Simulation summary

SrV2O6 (space group C2/m) (on the lattice of BaV2O6) was studied in DFT (PBEsol), where its lowest zone-center optical phonon frequency (negative if imaginary) equals 86.94 1/cm.

Within DFT (PBEsol), In2Al2P3Sb (space group R3m) (-1% biaxial strain in the (11-20) plane) is found to have a lowest zone-center optical phonon frequency (negative if imaginary) of 38.97 1/cm.

Within r2SCAN meta-GGA, Ag2In (space group Cmcm) (remark: doubtful: the k-mesh, or the interpolation on it, may be too coarse) is found to have a lowest zone-center optical phonon frequency (negative if imaginary) of 62.37 1/cm.

Be2ZnCdSe4 (space group I-4, #82) was studied in DFT (PBEsol), where its lowest zone-center optical phonon frequency (negative if imaginary) equals 68.53 1/cm.